Q: What does r²SCAN+rVV10 give for a CuInP₂S₆-type monolayer of AgLaP₂S₆ (uniform polarization reversal at fixed lattice, at the transition state) (remark: not checked against measurements)?
A: The d(Ag–S) for 6-fold coordinated Ag is 2.77 Å and the d(La–S) for 6-fold coordinated La is 2.91 Å.